First-principles data

When Mn2HfSe6 (P-3m1) is calculated with r²SCAN+rVV10, the calculated energy band gap is 0.00 eV.
We ran the study of adsorption in HSE06+D4 (starting from r²SCAN+rVV10's structures) on the (010) surface of MgCd2Te3 (Cc) and found that its E_ads of CO (HSE06+D4) is -0.52 eV.
When the point defect V_S^0 in Ag2CdGeS4 (Pna2_1) is calculated with r2SCAN meta-GGA, the total magnetic moment difference (cell with one vacancy minus perfect cell) is 0.00 Bohr magnetons.
When SrHgSiSe4 (Ama2) is calculated with r²SCAN+rVV10, the formation enthalpy is -1.00 eV per atom.